Calculated properties

crystal & space group & theory & result & measured \\
\hline
LaBi3O4Cl4 & Amm2 & HSE06 hybrid DFT & volume per atom 19 Å³/atom & - \\
tetragonal Hg$_{6}$TlIn$_{4}$ intermetallic & P4/mmm, no. 123 & r2SCAN meta-GGA & formation energy 0.0 eV per atom & - \\
trigonal Lu$_{2}$O$_{2}$Se & P$\bar{3}$m1, no. 164 & a fit to the RPA's screening (on r²SCAN's bands) & screening wave vector 1.41 Å⁻¹ & - \\
WZ GaAs & - & DD-RSH-CAM with spin-orbit coupling & calculated band gap E$_{g}$ 1.4 eV & GaAs (phase not stated): band gap = 1.43 eV (E0 gap) \\